Computed values

When Cd2Mg4S5O [Cm] is calculated with GGA-PBEsol, the average electron effective mass is 0.21 m_e.

When Cd2Pb2SSe2Te [Amm2] is calculated with TM, the average electron effective mass is 0.58 m_e.

When NaSr2AcTe2Se2 [P2/m] is calculated with MS-B86bl, the average electron effective mass is 0.46 m_e.

We ran HSE on PbGe2SeTe2 [P3m1] and found that its average electron effective mass is 0.20 m_e.

We ran r²SCAN on HgCd4Se5 [R3m] and found that its average electron effective mass is 0.06 m_e.

When ZnCd4SSe4 [Imm2] is calculated with WC, the average electron effective mass is 0.07 m_e.

We ran TASK on HgZn2CdSSe3 [Cm] and found that its average electron effective mass is 0.15 m_e.

We ran GGA-PBEsol on AuCuGa2O4 [P-6m2] (remark: doubtful: the gap is so narrow that the bands may be inverted) and found that its average electron effective mass is 0.43 m_e.

We ran r2SCAN+SOC on CsAlS2 [C2/c] and found that its average electron effective mass is 0.34 m_e.

When NaBeAs [P4/nmm] is calculated with HSE (remark: doubtful), the average electron effective mass is 0.45 m_e.

When HfH2SeS [C2/m] is calculated with vdW-DF-cx, the average electron effective mass is 0.47 m_e.

We ran GGA-PBEsol on Sc2InAlN4 [P2/m] and found that its average electron effective mass is 0.49 m_e.

We ran LDA+SOC on LiScSTe [P3m1] and found that its average electron effective mass is 1.19 m_e.

We ran GGA-PBEsol on YSi2TaO8 [I-4m2] and found that its average electron effective mass is 1.87 m_e.

We ran GGA-PBEsol on Rb2ZnGeS4 [I-42m] and found that its average electron effective mass is 0.64 m_e.

When Cd4ZnSe2Te3 [Imm2] is calculated with r2SCAN+rVV10, the average electron effective mass is 0.09 m_e.